With revTPSS, we obtain for Re3Co3Pt2 in P-6m2 (remark: doubtful: it includes the strain energy of another functional's geometry) an E_f of 0.00 eV per atom.
With rev-vdW-DF2, we obtain for MgSn2ZnO4 in P4mm an E_f of -1.60 eV per atom.
With SevenNet-0 (machine-learned potential), we obtain for ordered NbAs0.75P0.25 in P1, #1 (38% unlike-species pairs, P1 ordering) an E_f of -0.70 eV per atom.
With revPBE, we obtain for Lu1 O3 Sc1 in R-3c, #167 (remark: doubtful: it includes the strain energy of another functional's geometry) an E_f of -3.30 eV per atom.
With DFT (PBEsol), we obtain for carborundum (SiC) in P-6m2, #187 an E_f of 0.96 eV per atom. As measured, SiC (phase not stated) has a formation enthalpy of -67 kJ/mol (298 K).
With DFT (PBE), we obtain for Al1 In1 S3 in R3c, #161 an E_f of -0.74 eV per atom.
With DFT (PBEsol), we obtain for La2 O9 Ta2 in C2/m, #12 an E_f of -2.89 eV per atom.
Calculations on Li1 Nb1 O6 Rb1 Ta1 in R3m, #160 with DFT-LDA yield an E_f of -2.85 eV per atom.
With MACE-MPA-0+D3(BJ) (machine-learned potential), we obtain for Li8TiO6 in P63cm an E_f of -2.36 eV per atom.
Calculations on Hf1 O5 W1 in I4mm, #107 with DFT-LDA yield an E_f of -2.88 eV per atom.
With DFT (PBEsol), we obtain for Pb2TiTaO6 in P4/mmm an E_f of -2.31 eV per atom.
With DFT (PBEsol), we obtain for PbSiC2 in P3m1 (P3m1 order with 12% unlike pairs) (remark: doubtful: it includes the strain energy of another functional's geometry) an E_f of 0.86 eV per atom.